According to r²SCAN, monoclinic SrMg₃PbN₄ (space group Cm, monoclinic) (+3% [001] uniaxial strain) has an E(ε) − E(0) of 4.322 meV atom⁻¹ and a stress along the uniaxial loading direction (positive for tension) of 2.984 GPa.